First-principles data

* ZrIn3 [I4/mmm]: r²SCAN+rVV10 computed VBM–CBM gap 0.00 eV
* Ba2AgO2Cl [R-3m, rhombohedral]: r²SCAN+rVV10 net magnetization 0.00 Bohr magnetons per atom